Compound  System  Functional  Remark  Interatomic distance from the attacked Hf center to the leaving-group N [Å]  r(Hf_attacked–Cl_molecule) [Å]  Separation of the migrating hydrogen from the molecule-derived chlorine [Å]  Interatomic distance between the departing N and the migrating H [Å]
amorphous Hf2Si2O5N2 network  reaction Hf-N + HCl → Hf-Cl + H-N of one molecule with one Hf-N bond, at one 2.12 Å bond picked for a low transition state, with the attacked Hf bonded to 3 O and 2 N, and the leaving N to 1 Si and 2 Hf at angles of 99° and 135° to the bond, in the product  r2SCAN+rVV10  a learned potential made the glass; the attacked bond doesn't fully break  2.23  2.58  2.89  1.04